Computed values

According to the mean of r2SCAN and BEEF-vdW, atomic oxygen on a +2% strained Nb(110) surface has an O adsorption energy at 1/4 ML coverage of -4.94 eV, a differential Ead of O (θ from 1/4 to 1/2 ML) of -4.66 eV, a differential O adsorption energy from 1/2 to 1 ML of -3.97 eV, an adsorption-induced work-function shift ΔΦ at θ = 1/4 ML of -0.10 eV, a wavenumber of the perpendicular mode of adsorbed O at 1/4 ML of 458 cm^-1 and an energy of interchanging the first and second layers of the O-covered surface of 0.00 eV per atom.
According to RPA (GPAW), oxygen on a monolayer of Os on Ag(111) at -3% strain has an O adsorption energy at 1/4 ML coverage of -3.41 eV.
At the the mean of r2SCAN and BEEF-vdW level, O adsorbed on monolayer Rh on Pd(111) under +8% strain (remark: a layer is far from its own lattice) shows an O adsorption energy at 1/4 ML coverage of -2.90 eV, a differential Ead of O (θ from 1/4 to 1/2 ML) of -2.22 eV, a differential O adsorption energy from 1/2 to 1 ML of -1.69 eV and an energy of interchanging the first and second layers of the O-covered surface of 0.27 eV per atom.
According to the mean of r2SCAN and BEEF-vdW, O adsorbed on monolayer Pt on Ag(111) under +2% strain has an O adsorption energy at 1/4 ML coverage of -1.79 eV, a wavenumber of the perpendicular mode of adsorbed O at 1/4 ML of 329 cm^-1 and an energy of interchanging the first and second layers of the O-covered surface of 0.35 eV per atom.
According to the mean of r2SCAN and BEEF-vdW, oxygen on Pd(111) at -3.5% strain has an O adsorption energy at 1/4 ML coverage of -1.14 eV, a wavenumber of the perpendicular mode of adsorbed O at 1/4 ML of 482 cm^-1 and an energy of interchanging the first and second layers of the O-covered surface of 0.00 eV per atom.